formula & symmetry & case & functional & remark & result & measured \\
\hline
ordered Sn$_{0.25}$Ge$_{0.75}$(11$\bar{2}$0) surface & R3m & 6.4 Å film, hydrogen-capped & r2SCAN+rVV10 & - & ionization potential 4.82 eV & - \\
fluorite CaF$_2$ & - & neutral Li$_{i}$, 24-atom cell & GGA-PBE & - & calculated widest gap near the Fermi level 6.655 eV; calculated gap between filled and empty levels 0.000 eV & undoped CaF2 (Fm-3m): band gap = 11.8 eV \\
Al$_3$BP$_4$ & - & 2D sheet & GGA-PBEsol & - & electron affinity 3.95 eV & - \\
MnRhP$_4$(110) surface & P2/m & 9.7 Å film & PBE+rVV10L & doubtful & work function 5.08 eV & - \\
Ni$_2$Au(100) surface & C2/m & 13.1 Å film & GGA-PBE & - & density of states within about 0.2 eV of the Fermi level 1.550 states/eV per atom; spin polarisation near the Fermi level -76.42 %; largest spin moment on one atom 0.750 μB & - \\
Ge$_4$Si$_3$C$_3$ & Cm & Al$_{Ge}$ (site 3 of 4), 1 in 12 & DFT-LDA & doubtful: it includes the strain energy of another functional's geometry & substitution energy -1.03 eV & - \\
HfNb$_3$Al$_2$C$_2$ & P3m1 & neutral Nb$_{Hf}$, 32-atom cell & GGA-PBE & - & density of states within about 0.4 eV of the Fermi level 0.367 states/eV per atom & - \\
ordered Sn$_{0.2}$Si$_{0.8}$C & I$\bar{4}$m2 & P$_{C}$ (site 1 of 3), 1 in 25 & GGA-PBEsol & doubtful: it includes the strain energy of another functional's geometry & substitution energy 1.28 eV & - \\